gas-phase dissociative electron attachment e⁻ + Cu(NMe2)2 → Cu(NMe2) + NMe2⁻; B2GP-PLYP-D3(BJ)//ωB97X-D3(BJ) (remark: not checked against measurements); thermochemical threshold E<sub>th</sub>(0 K) 1.41 eV
the gas-phase ion-pair formation e⁻ + MnMe(CO) → Mn(CO)⁺ + CH3⁻ + e⁻; B2GP-PLYP-D3(BJ)//ωB97X-D3(BJ) (remark: not checked against measurements; spin-contaminated; a structure keeps a stray imaginary mode); thermochemical threshold E<sub>th</sub>(0 K) 8.58 eV
the gas-phase dissociative ionization e⁻ + GeCl2(C2H4) → GeCl2⁺ + C2H4 + 2 e⁻; r²SCAN-D4//ωB97X-D3(BJ) (remark: not checked against measurements); thermochemical threshold E<sub>th</sub>(0 K) 10.29 eV
the gas-phase dissociative electron attachment e⁻ + P(NH2)3 → P(NH2)2⁻ + NH2; r²SCAN-D4//ωB97X-D3(BJ) (remark: not checked against measurements); thermochemical threshold E<sub>th</sub>(0 K) 3.08 eV